DFT results

crystal, symmetry, functional, result
Li2Ga2TeSe3, C2, "PBEsol, with HSE06's band energies", "hole momentum relaxation time 27 fs; μp along the axis of maximum hole mobility, from full matrix elements 120 cm² V⁻¹ s⁻¹; hole density-of-states effective mass (HSE06 bands) 0.63 m_e; thermopower magnitude at a hole density of 10¹⁸ cm⁻³ from the same model 390 μV K⁻¹; hole mobility weighted by the density-of-states effective mass to the power 3/2 37 cm² V⁻¹ s⁻¹; acoustic-phonon share of the inverse hole mobility 1/μh (nearest 5%) 5 %"
BeTe, P63mc, "PBEsol, with HSE06's band energies", "hole momentum relaxation time 160 fs; μp along the axis of maximum hole mobility, from full matrix elements 750 cm² V⁻¹ s⁻¹; hole density-of-states effective mass (HSE06 bands) 0.42 m_e; hole mobility μh along the tetragonal, trigonal or hexagonal c axis 360 cm² V⁻¹ s⁻¹; thermopower magnitude at a hole density of 10¹⁸ cm⁻³ from the same model 340 μV K⁻¹; hole mobility weighted by the density-of-states effective mass to the power 3/2 170 cm² V⁻¹ s⁻¹"